Computed values

Ru6GeSi5 in Pmmm, Mn substituting for Ru (14-fold site), 1 in 12; HSE06; substitutional energy 2.4 eV
Pb<sub>4</sub>SSe<sub>2</sub>Te in P4/mmm, tetragonal; SevenNet-0 (machine-learned potential) (remark: without LO-TO splitting); top zone-centre optical mode 166 cm-1
calcium copper tin oxide CaCu<sub>3</sub>Sn<sub>4</sub>O<sub>12</sub> in Im-3, cubic, Se<sub>O</sub>, 1 out of 24; r²SCAN+D3(BJ); net spin magnetic moment per cell 6 Bohr magnetons; highest spin magnetic moment among all atomic sites 0.681 Bohr magnetons
delta-MoN in P6<sub>3</sub>mc, hexagonal, Ir<sub>Mo</sub> (site 1 of 2), 12.5% Ir doping; HSE06; density of states within about 0.4 eV of the Fermi energy 0.241 states/eV per atom
hafnium zirconium niobium nitride HfZrNb<sub>2</sub>N<sub>4</sub> in P3m1, trigonal, (11-20) surface, 4.6 Å thick film; PET-MAD-S 1.6 (machine-learned potential); specific surface energy 2.7 J/m²
intermetallic CoPdNi<sub>2</sub>(1 0 0) slab in I-4m2, tetragonal, 3.6 Å thick film; r2SCAN (remark: doubtful: it includes the strain energy of another functional's geometry); specific surface energy 2.0 J/m²
S<sub>2</sub>Se<sub>6</sub>SnTiZr<sub>2</sub> in P1, triclinic; HSE06+D3(BJ); energy of mixing ΔE<sub>mix</sub> (reference states: ZrSnSSe<sub>3</sub> and ZrTiSSe<sub>3</sub>, both in space group Cm) 12.04 meV atom⁻¹
titanium molybdenum tantalum silicide TiMo<sub>2</sub>TaSi<sub>4</sub> in Pmm2, orthorhombic, W<sub>Mo</sub> (next to 2 Mo, 6 Si and 4 Ta), 1 out of 8; rev-vdW-DF2; density of states within about 0.4 eV of the Fermi energy 0.498 states/eV per atom
intermetallic AgAl<sub>5</sub> in P3m1, trigonal; HSE06; density of states within about 0.4 eV of the Fermi energy 0.324 states/eV per atom
intermetallic Sr<sub>2</sub>Pd<sub>2</sub>Ga(1 0 0) slab in Immm, orthorhombic, 4.3 Å thick film; r2SCAN; average nearest-neighbor distance 2.689 Å; geometric slab thickness excluding atomic radii 2.663 Å; shortest interatomic distance d<sub>min</sub> 2.387 Å
Y3CuZn2 in P4/mmm; HSE06; theoretical energy band gap 0.0 eV
magnesium indium gallium oxide Mg<sub>2</sub>In<sub>3</sub>GaO<sub>8</sub> in R-3m, rhombohedral, neutral Ga<sub>In</sub>, 56-atom host supercell, chemical potentials taken from the elemental phases; PBEsol; formation energy -0.9 eV
intermetallic Hf<sub>3</sub>Mn<sub>2</sub>Pd in P4/mmm, tetragonal; r2SCAN; theoretical energy band gap 0.0 eV
rock salt CTi in Fm-3m, cubic, Lu<sub>Ti</sub>, 1 out of 16; WC; density of states within about 0.4 eV of the Fermi energy 0.169 states/eV per atom
Hf2TiRh2NiAl3 in Amm2, neutral Al-on-Rh antisite, 27-atom cell, from the pure elements; r2SCAN; formation energy 1.4 eV
titanium tantalum aluminum carbide Ti<sub>5</sub>TaAl<sub>2</sub>C<sub>4</sub> in P-3m1, trigonal, neutral v<sub>Ti</sub> (site 3 of 3), 48-atom host supercell, chemical potentials taken from the elemental phases; N12 (remark: doubtful: it includes the strain energy of another functional's geometry); formation energy 7.9 eV
tin chloride SnCl<sub>2</sub> in C2/m, monoclinic, neutral v<sub>Cl</sub> (site 1 of 3), 27-site supercell; BEEF-vdW; net spin magnetic moment per cell 0.998 Bohr magnetons; highest spin magnetic moment among all atomic sites 0.205 Bohr magnetons
S<sub>3</sub>SeSn<sub>2</sub> in P3m1, trigonal, Te<sub>S</sub> (site 4 of 6), 1 out of 18; r²SCAN+D3(BJ); lattice parameter a 3.719 Å; c-axis lattice parameter 24.34 Å; mean dopant–neighbour distance over the 3 closest atoms 2.866 Å; atomic volume change ΔΩ/Ω<sub>0</sub> 2.056 %
CuGdOSe(1 0 0) slab in P4/nmm, tetragonal, 3.9 Å thick film; PBEsol; theoretical energy band gap 0.4 eV
intermetallic Pt<sub>2</sub>AuCu<sub>5</sub> in I4/mmm, tetragonal, Zn<sub>Cu</sub> (next to 8 Cu and 4 Pt), 1 out of 20; SevenNet-l3i5 (machine-learned potential); substitutional energy -0.7 eV
intermetallic VRh<sub>3</sub>(0001) slab in P6<sub>3</sub>/mmc, hexagonal, 6.4 Å thick film; PBEsol; specific surface energy 2.7 J/m²
Al<sub>3</sub>B<sub>2</sub>InP<sub>6</sub> in P3m1, trigonal, neutral v<sub>Al</sub> (site 2 of 3), 36-atom host supercell, chemical potentials taken from the elemental phases; PBEsol; formation energy 3.3 eV
intermetallic MgPt<sub>4</sub>Pd<sub>4</sub>(1 1 0) slab in I4/mmm, tetragonal, 11.8 Å thick film; LDA; theoretical energy band gap 0.0 eV
Ag4Cu3 in C2/m, (100) surface, 9.4 Å film; PBEsol; density of states within about 0.2 eV of the Fermi energy 0.310 states/eV per atom